Computed values

Compound	Case	Functional	Remark	Result
ZnCl2 adsorbed on fluorinated bixbyite In2O3(111), with 10.1 F per nm²	coverage 0.56 per nm², intact	r2SCAN+rVV10	one of several forms of this termination	shortest interfacial Cl-In bond, adsorbate Cl to substrate In 2.62 Å; shortest interfacial Zn-O bond, adsorbate Zn to substrate O 2.07 Å; shortest interfacial Zn-F bond, adsorbate Zn to substrate F 1.97 Å; largest Zn-Cl bond length change, adsorbed minus free molecule 0.167 Å
adsorbed Cl atom on the bare (110) surface of In0.5Ga0.5As	coverage of 0.69 nm⁻²	r2SCAN+rVV10	the alloy is an ordered stand-in	shortest interfacial Cl-In bond, adsorbate Cl to substrate In 2.38 Å